According to r2SCAN, a neutral F interstitial in BN (P-6m2) (36-atom cell, N-rich) (remark: doubtful: it includes the strain energy of another functional's geometry) has an E_form of 0.41 eV.
At the PBEsol level, a neutral Se vacancy in Hg2SSe (P3m1) (under -3% of biaxial strain in the (0001) plane, 36-atom cell, from the pure elements) (remark: doubtful) shows an E_form of 1.56 eV.
According to PBEsol, a neutral Oᵢ center in NaSb (P2₁/c, No. 14) (Sb-rich environment, 32 atoms per supercell) has an E_form of -2.17 eV.
According to PBE, a neutral Si vacancy in A15 Nb3Si (Pm-3n) (32-atom cell, Nb-rich) has an E_form of 3.11 eV.
According to r2SCAN, a neutral V_Mo center in La₂TiMoN₄ (P6̄m2, No. 187) (32-atom cell, μ_i = μ_i(pure element)) (remark: doubtful: it includes the strain energy of another functional's geometry) has an E_form of 4.88 eV.
At the optB86b-vdW level, a neutral S_Pt center in PtS₂ (P3̄m1, No. 164) (S-rich environment, 27 atoms per supercell) (remark: doubtful: it includes the strain energy of another functional's geometry) shows an E_form of 0.56 eV.
According to r²SCAN+rVV10, a neutral Cuᵢ center in NbWSe₄ (P6̄m2, No. 187) ((0001) biaxial strain ε = -2.4%, 24-atom cell, relative to the pure elements) has an E_form of 0.26 eV.
According to PBE, a neutral V_Si center (site 2 of 7) in Ge₃Si₇ (P1, No. 1) (Ge-rich environment, 30 atoms per supercell) (remark: doubtful) has an E_form of 3.20 eV.
According to SevenNet-l3i5 (machine-learned potential), a neutral F interstitial in diamond-cubic Ge (Fd-3m) (32-atom cell, from the pure elements) has an E_form of -2.23 eV.
At the vdW-DF-cx level, a neutral Ge vacancy (site 1 of 3) in Sn2Ge3Se3Te2 (Cm) (30-atom cell, from the pure elements) (remark: doubtful: it includes the strain energy of another functional's geometry) shows an E_form of 0.56 eV.
According to PET-OMat-S (machine-learned potential), a neutral Snᵢ center in AgSn₂ (Fm3̄m, No. 225) (Ag-rich environment, 24 atoms per supercell) has an E_form of 0.70 eV.
According to LDA, a neutral Si-on-Ge antisite (next to 1 Ir, 5 Ni and 2 Si) in IrNi7Ge2Si6 (Pm) (32-atom cell, from the pure elements) (remark: doubtful: it includes the strain energy of another functional's geometry) has an E_form of -0.48 eV.
According to SevenNet-0 (machine-learned potential), a neutral B vacancy (site 3 of 3) in hP12-WB2 (P63/mmc) (48-atom cell, B-rich) has an E_form of 0.20 eV.
According to PET-OMAD-S (machine-learned potential), a neutral Ga vacancy in GaAl2 (C2/m) (36-atom cell, Ga-rich) has an E_form of 0.44 eV.
At the SevenNet-0+D3(BJ) (machine-learned potential) level, a neutral V_F center in rock-salt CsF (F-rich environment, 32 atoms per supercell) shows an E_form of 3.77 eV.
At the PET-MAD-S 1.6 (machine-learned potential) level, a neutral Zr_Ta center (site 2 of 2) in HfZrTa₂S₈ (P2/m, No. 10) (24-atom cell, μ_i = μ_i(pure element)) (remark: doubtful: it includes the strain energy of another functional's geometry) shows an E_form of -1.60 eV.
According to PBE+D3(BJ), a neutral O vacancy (site 2 of 3) in Si2GeO6 (C2) (36-atom cell, from the pure elements) (remark: doubtful: it includes the strain energy of another functional's geometry) has an E_form of 5.33 eV.
According to PBEsol, a neutral Te vacancy (site 3 of 4) in WMoSe2Te2 (P3m1) (36-atom cell, from the pure elements) (remark: doubtful: it includes the strain energy of another functional's geometry) has an E_form of 2.13 eV.
At the PBE level, a neutral V_Cu center in L12 CuPt₃ (Pm3̄m, No. 221) (Pt-rich environment, 32 atoms per supercell) shows an E_form of 0.68 eV.
At the PBE+D3(BJ) level, a neutral P_In center (next to 4 P) in In₃P₂Sb (P3m1, No. 156) (24-atom cell, μ_i = μ_i(pure element)) shows an E_form of 2.02 eV.
According to rev-vdW-DF2, a neutral Te-on-W antisite (next to 2 Mo and 6 Te) in W2Mo2SeTe7 (Pm) (24-atom cell, from the pure elements) (remark: doubtful: it includes the strain energy of another functional's geometry) has an E_form of 2.65 eV.
According to PBEsol, a neutral V_Hf center (6-fold site) in eta-Hf₃N₂ (R3̄m, No. 166) (N-rich environment, 35 atoms per supercell) has an E_form of 1.03 eV.
According to WC, a neutral V_S center (next to 3 Cu and 1 Ga) in CuGaS₂ (P3m1, No. 156) ((0001) biaxial strain ε = -4.5%, 36-atom cell, relative to the pure elements) (remark: doubtful: it includes the strain energy of another functional's geometry) has an E_form of 1.06 eV.
According to SevenNet-l3i5 (machine-learned potential), a neutral V_N center (next to 1 Al and 3 Ga) in GaAlN₂ (P3m1, No. 156) (32-atom cell, μ_i = μ_i(pure element)) has an E_form of 4.82 eV.